Simulation summary

r²SCAN gives Ca2Y4PtAu5 (space group I4/mmm) a formation energy of -1.0 eV per atom.
r2SCAN+SOC gives lutetium zinc carbide (Lu₂ZnC) (space group P6₃/mmc) (remark: doubtful: it includes the strain energy of another functional's geometry) a formation energy of -0.4 eV per atom.
SevenNet-0 (machine-learned potential) predicts that BaZn₂SiSn (space group I4mm) has a formation energy of -0.4 eV per atom.
WC gives the Y-Ru-In compound Y₃Ru₂In (space group P4/mmm) a formation energy of -0.4 eV per atom.
r²SCAN predicts that ScAgSe2 (space group P3m1) has a formation energy of -1.3 eV per atom.
SCAN predicts that strontium gold antimonide (SrAuSb) (space group P-6m2) (remark: doubtful: it includes the strain energy of another functional's geometry) has a formation energy of -1.1 eV per atom.
N12 gives CaS2 (space group Immm) a formation energy of -1.2 eV per atom.
AM05 predicts that TaRhAgCu (space group F-43m) has a formation energy of 0.1 eV per atom.
SG4 gives MgYPdCu (space group F-43m) a formation energy of -0.4 eV per atom.
HSE06 gives the Gd-Co-Ir-Pt compound GdCo₂IrPt₂ (space group Imma) (remark: doubtful: the cell isn't fully relaxed) a formation energy of -0.6 eV per atom.
PBEsol+D3 gives K2AuH5 (space group I4mm) a formation energy of -0.2 eV per atom.
BLYP gives the In-Sc-Au-Zn compound In₃Sc₂Au₂Zn (space group P-4m2) (remark: doubtful: it includes the strain energy of another functional's geometry) a formation energy of -0.3 eV per atom.
MACE-MPA-0 (machine-learned potential) gives yttrium cobalt telluride (Y₂Co₂Te) (space group P-6m2) a formation energy of -0.7 eV per atom.
r2SCAN-L gives SrCa2PbTe2Se2 (space group P2/m) a formation energy of -1.6 eV per atom.
optB86b-vdW predicts that Mo₂HfC₂N (space group P3m1) (remark: doubtful: it includes the strain energy of another functional's geometry) has a formation energy of -0.6 eV per atom.
PBEsol gives ordered MgZn₀.₅Cd₀.₅PtO₄ (space group Imm2) a formation energy of -1.4 eV per atom.
BLYP gives SnSrLi₂TeSe₃ (space group Cm) (remark: doubtful: it relaxed to a cell whose proportions differ from the given one's by over 8%) a formation energy of -1.2 eV per atom.
HSE06 gives copper bismuth oxide (CuBi₃O₆) (space group P2/m) a formation energy of -0.9 eV per atom.
BLYP gives Cu4ZrTe4 (space group I-42m) (remark: doubtful: it includes the strain energy of another functional's geometry) a formation energy of -0.4 eV per atom.
mBEEF predicts that ScCdAsSe (space group R3m) has a formation energy of -0.9 eV per atom.
r2SCAN+D3(BJ) gives ordered YTe₀.₂₅Se₀.₇₅At (space group Cm) a formation energy of -1.8 eV per atom.
optB88-vdW gives InGa2Al2P5 (space group R3m) (remark: doubtful: it includes the strain energy of another functional's geometry) a formation energy of -0.5 eV per atom.
MACE-MPA-0 (machine-learned potential) gives Ca6Al2N (space group C2/m) a formation energy of -0.4 eV per atom.
rVV10 gives the Ca-La-Al compound CaLa₂Al₂ (space group Cmmm) (remark: doubtful: it includes the strain energy of another functional's geometry) a formation energy of -0.2 eV per atom.
PBEsol gives sodium magnesium aluminum telluride (NaMg₂AlTe₄) (space group I-42m) a formation energy of -0.7 eV per atom.
LDA gives In3Al2P5 (space group Imm2) (remark: doubtful: it includes the strain energy of another functional's geometry) a formation energy of -0.4 eV per atom.
r²SCAN predicts that magnesium gallium selenide (MgGa₂Se₄) (space group P-42m) has a formation energy of -0.9 eV per atom.
vdW-DF-cx gives BaSr3SnGe3 (space group Pmm2) a formation energy of -0.8 eV per atom.
PET-MAD-S 1.6 (machine-learned potential) predicts that calcium mercury fluoride (CaHg₃F₈) (space group Pm-3m) has a formation energy of -2.3 eV per atom.
PBEsol predicts that Al₃PAsSb (space group P3m1) has a formation energy of -0.3 eV per atom.
r²SCAN gives Hg₇PbSSe₇ (space group P3m1) a formation energy of -0.3 eV per atom.
r²SCAN gives the Y-V-Sn compound YV₂Sn₂ (space group I4/mmm) a formation energy of -0.2 eV per atom.